DFT results

Sc4HfRu (space group P4/mmm) by r2SCAN+rVV10 => energy of formation -0.22 eV/atom